Simulation summary

the transition state of the gas-phase protolysis Pt(CH3)2(CO)2 + HBr → Pt(CH3)Br(CO)2 + CH4, singlet path by ωB97X-D3(BJ) -> magnitude of the imaginary vibrational frequency 1088 cm^-1, bond length d_Pt–H of the additional bond between the two reacting species 1.92 Å, Pt-H MBO (additional reactant–reactant bond) 0.15, sum of Hirshfeld charges on the atoms of the first reactant 0.35 e